Simulation summary

Q: What does PBEsol give for a MnBaP$_2$Se$_8$(11-20) slab (space group P-3) (d$_{slab}$ = 9.1 Å)?
A: The work function is 5.34 eV.

Q: What does HSE06 give for a Sn$_2$La$_2$Sr(1 0 0) slab (space group P4/mbm) (d$_{slab}$ = 9.0 Å) (remark: doubtful: it includes the strain energy of another functional's geometry)?
A: The surface energy is 0.85 J/m2.

Task: estimate the r²SCAN result for an AlZn$_2$Pt$_4$La(10-10) slab (space group R-3m) (d$_{slab}$ = 6.2 Å).
Answer: mean distance to the nearest neighbour 2.561 Å, distance between the film's outermost nuclei 6.075 Å and shortest distance between two atoms 2.387 Å

Q: What does HSE06+D3 give for SeO$_2$ (space group Pmc2$_1$)?
A: The onset of strong absorption (10 per μm) is 5.686 eV, the reflectance at 589 nm is 9.828 %, the refractive index at 589 nm is 1.913, the extinction coefficient at 589 nm is 0.000, the refractive index at 193 nm is 2.405 and the extinction coefficient at 193 nm is 0.895.
In the lab, SeO2 (P42/mbc) shows a refractive index of 1.76 (at 589 nm).